1. bare Mo(110) substrate, ordered monolayer of the phosphonic acid C12H27O3P (R-PO(OH)2 → RPO3H* + ½ H2, R = dodecyl): optB88-vdW on rev-vdW-DF2 geometries (remark: not checked against measurements; a small difference, which magnifies errors) ΔE_rxn per additional molecule for a coverage change from 3.58 to 4.09 nm⁻² (exothermic if negative) -4.3 eV, ΔE_rxn per additional molecule for a coverage change from 4.09 to 4.77 nm⁻² (exothermic if negative) -5.3 eV
2. amorphous SiO2 with a surface OH density of 4.1 nm⁻², C atom (in C4H12NSi; bonded to 3 H and N; one of 2 alike) of the adsorbed product of the step O-H* + SiMe2(NMe2)2 → O-SiMe2(NMe2)* + HNMe2, coverage = 0.69/nm2: r2SCAN ΔSCF on r2SCAN+rVV10 geometries (remark: not checked against measurements; one small patch, and a learned potential made the glass; the surface is metastable, as it has a lower form; the product may have lower forms) C 1s binding energy shift relative to C bonded to 3 H and one N in gas-phase SiMe2(NMe2)2 0.25 eV, initial-state shift ΔE_init(C 1s) relative to C bonded to 3 H and N in a free SiMe2(NMe2)2 molecule 0.99 eV, C 1s ΔE_B, final-state part (ref. C bonded to 3 H and 1 N in SiMe2(NMe2)2 gas) -0.74 eV
3. bixbyite In2O3, (C_O–V_O) defect complex, charge +1, spin 1/2, about C1 symmetry, nucleus: O with 4 In at 2.15 to 2.30 Å, 2.95 Å from the atom with the most spin: PBEsol on HSE06 geometries (remark: this charge is never the stable one) isotropic hyperfine interaction with the oxygen-17 nucleus -23.0 MHz, anisotropic ¹⁷O hyperfine coupling constant b (A∥ = a + 2b) -9.30 MHz, electric quadrupole interaction constant eQV_zz/h of O-17 2.98 MHz, local spin population from Voronoi analysis 0.056 electrons
4. amorphous La2Hf2O7 with one added Cu atom, cell average, taking the minimum-energy configuration from each cell: r²SCAN (remark: not checked against measurements; a learned potential made the glass) (+2/+1) CTL above the VBM 1.12 eV, (+1/-1) CTL above the VBM 3.04 eV
5. β-Si3N4(0001) slab terminated by 6.0 NH2 and 6.0 NH per square nanometer of surface, N atom (in C4H13N2Si; bonded to 2 C and Si; one of 2 alike) of the adsorbed product of the step N-H* + SiH(NMe2)3 → N-SiH(NMe2)2* + HNMe2, coverage = 0.67/nm2: r2SCAN ΔSCF on r2SCAN+rVV10 geometries (remark: not checked against measurements; the product may have lower forms) E_B(N 1s) − E_B(N 1s, N bonded to 2 C and Si in gas-phase SiH(NMe2)3) -1.09 eV, initial-state contribution to ΔE_B(N 1s), referenced to the N site with one Si and 2 C neighbors in HSi[N(CH3)2]3(g) -0.25 eV, final-state (screening) part of the N 1s shift (relative to N bonded to 2 C and Si in gaseous SiH(NMe2)3) -0.84 eV
6. Si, point defect Nb_Si, spin magnetic moments of 1 and 2 μB in charge states 0 and -1, respectively: DD-r2SCAN (remark: such values missed their lab check) emission bandwidth at 0 K for electron capture by a center of charge 0 0.07 eV, photoluminescence linewidth at 0 K for recombination of a valence-band hole with the defect in charge state -1 0.07 eV
7. the gas-phase dissociative electron attachment e⁻ + CH2SiMe3 → CH3Si(CH2)CH3⁻ + CH3, parent molecule: trimethylsilylmethyl radical: ωB97M-V//ωB97X-D3(BJ) (remark: not checked against measurements) thermodynamic threshold (T = 0 K) 2.53 eV
8. Pd2Si (P-62m), Si on Pd's site paired with one Pd vacancy: RPBE (remark: not checked against measurements; its lowest form is 2 × Pd vacancy plus Si interstitial; may not be converged with the cell's size; may depend on the cell's size; the crystal distorts easily, so it may depend on the cell) association energy for 2 × Pd vacancy and Si interstitial (> 0 is attractive) 0.07 eV